r²SCAN predicts that Sr4HfTiO8 in Pbam has a formation energy from the elements of -3.30 eV/atom.
r²SCAN+rVV10 predicts that the Ac1 Ag1 Mg1 Sb2 (112̄0) surface in P3m1 has a γ_surf of 0.75 J/m^2.
r²SCAN+rVV10 gives Hg2 Pb1 Se2 in C2/m a formation energy from the elements of -0.31 eV/atom.
r²SCAN predicts that the (110) surface of HfMn in Pm-3m has a work function Φ of 4.26 eV.
r²SCAN gives Ba1 Nb1 Se5 Zr1 in P1̄ a cell volume per atom of 29.2 Å^3/atom.
r²SCAN+U gives Fe3 O6 W1 in R3̄ a cell volume per atom of 11.4 Å^3/atom.
r²SCAN+rVV10, by a search for non-collinear orders predicts that MgMnTe2 in P3m1 has a net magnetisation with non-collinear spins allowed of 0.00 μB per formula unit.
r²SCAN+rVV10 predicts that N2 O6 Sn1 in P2₁ has a calculated band gap of 2.26 eV.
r²SCAN+rVV10 predicts that Al1 Cr1 F1 O4 in Pnma has a formation energy from the elements of -2.55 eV/atom.
r²SCAN predicts that BeB12N2 in R-3m has a shear elastic modulus of 216 GPa and an elastic modulus (E) of 503 GPa.
r²SCAN predicts that the Fe4 Pd1 Re3 (112̄0) surface in P6̄m2 has a work function Φ of 4.51 eV.
r²SCAN predicts that Ru2SiO6 in Pnma has a formation energy from the elements of -1.65 eV/atom.
r²SCAN gives Pt2 Zr3 in I4/mmm a cell volume per atom of 19.5 Å^3/atom.
HSE gives Li1 O6 V1 W1 in P1̄ a calculated band gap of 4.46 eV.
r²SCAN+U predicts that F15 Fe2 Mn2 Os1 in Cc has a density ρ of 4.49 g cm⁻³, a decomposition energy (negative if stable) of 50 meV per atom and a DOS at E_F of 0.41 per eV per atom.
r²SCAN gives Mg3 N3 Y1 in R3m a cell volume per atom of 13.2 Å^3/atom.